Crystal, Symmetry, System, Method, Remark, Result
one cesium atom on an unsupported 1H-WSe₂ monolayer with two neighbouring selenium vacancies on the upper side, -, "deposited from above, final relaxed position, 79 atoms in the periodic sheet", r²SCAN+rVV10, -, "ε_HOMO relative to E_vac on the atom's side -3.89 eV; bottom empty electronic level, measured from the vacuum level on the side where the atom sits -3.42 eV"
periclase (magnesium monoxide), -, "point defect Au_{Mg}, M_tot = 0 μ_B at q = +3, M_tot = 1 μ_B at q = +2", HISS, such values missed their lab check, "Franck–Condon relaxation energy in charge state +3 after a vertical transition from charge state +2 1.65 eV; Huang–Rhys factor in charge state +3, starting from the geometry of charge state +2 22; 1D effective phonon energy ħΩ, charge +3, +3/+2 CCD 73 meV; Franck–Condon relaxation energy in charge state +2 after a vertical transition from charge state +3 1.77 eV; Huang–Rhys factor in charge state +2, starting from the geometry of charge state +3 26; 1D effective phonon energy ħΩ, charge +2, +3/+2 CCD 65 meV"
epi-Si₀.₅Ge₀.₅ on (001) Si with no strain relaxation, -, Si atom (bonded to 3 Si at 2.33 to 2.34 Å and 1 Ge at 2.38 Å; 2.6 Å from the defect's centre; 0.7 Å into the Si from the interface) at interstitial H (charge -1; 0.5 Å into the Si from the interface) in a stack, PBEsol ΔSCF on HSE06 geometries, atoms' shifts narrowly missed their lab check; one small model of the interface; the frozen core made Si's shifts 12% too large in test molecules; includes this model's interface dipole, Si 2p XPS chemical shift relative to the average binding energy inside defect-free Si₀.₅Ge₀.₅ -0.41 eV; initial-state Si 2p CLS vs. the mean line of the defect-free Si₀.₅Ge₀.₅ interior -0.42 eV; total Si 2p BE shift minus its initial-state part (ref. mean line inside defect-free Si₀.₅Ge₀.₅) 0.01 eV
lutetium aluminum silicide (LuAlSi), Cmcm, "(101) single crystal, in-plane transport perpendicular to [101̄], fully diffuse surface scattering (p = 0)", r²SCAN + a Boltzmann size-effect model, not checked against measurements; its bulk resistivity comes from a calculation that missed its lab check, 295 K resistivity of a 5 nm-thick film 65.7 μΩ·cm; 295 K resistivity of a 10 nm-thick film 46.1 μΩ·cm; 295 K resistivity of a 20 nm-thick film 35.6 μΩ·cm